Simulation summary

| Formula | Method | Remark | Thermochemical threshold energy at 0 K [eV] |
|---|---|---|---|
| dissociative electron ionisation of an isolated BF2Br molecule into BFBr⁺, atomic fluorine and 2 outgoing electrons | CCSD(T)//ωB97X-D3(BJ) | not checked against measurements | 14.86 |